Ga2In3P2As3 (No. 5) / PET-MAD-S 1.6 (machine-learned potential) / cell volume per atom: 25.0 A^3/atom